First-principles data

With DFT (LDA), we obtain for the (100) surface of HgZn2SSe2 (space group I-4m2) (film 8.0 angstroms in thickness) an EA of 4.66 eV.
With DFT-PBEsol, we obtain for a 2D sheet of Ge2AlTaO6 an EA of 3.09 eV.
Calculations on a neutral S antisite on the Se site (site 2 of 2) in a sheet of Zr3S2Se4 (27 atoms per supercell) with rev-vdW-DF2 yield an EA of 5.39 eV.
Calculations on a 2D sheet of AsP3 with TASK (remark: doubtful) yield an EA of 3.44 eV.
With DFT-PBEsol, we obtain for the (100) surface of KAuBr3 (space group C2/m) (film 10.8 angstroms in thickness) an EA of 4.86 eV.
With DFT-PBEsol, we obtain for a (110)-oriented slab of Pb3SnSe4 (approx. thickness: 12 Å, orientation: {100} (parent cubic basis), substitution: Zn for outermost Sn) an EA of 3.74 eV.
With HSE06+D3, we obtain for a 2D sheet of SiBiTe3 (space group P-31m) (2L) an EA of 3.82 eV.
Calculations on the (100) surface of Cs2MgCl4 (space group I4/mmm) (film 12.6 angstroms in thickness) with hybrid DFT (HSE06) yield an EA of 1.33 eV.
Calculations on a 2D sheet of TiSn3S7Se (space group Pm) (2L) with HSE06+D3 (remark: doubtful) yield an EA of 5.67 eV.
With DFT (r2SCAN), we obtain for the (100) surface of Rb2MgCl2I2 (space group I4/mmm) (film 10.2 angstroms in thickness) an EA of 1.67 eV.
Calculations on the (001) surface of CsZnI3 (space group C2/m) (film 12.3 angstroms in thickness) with TASK yield an EA of 1.29 eV.
Calculations on the (101) surface of cassiterite (SnO2) (film 10.7 angstroms in thickness) with hybrid DFT (HSE06) yield an EA of 5.98 eV. Experiment gives SnO2 (P42/mnm) an electron affinity of 4.5 eV.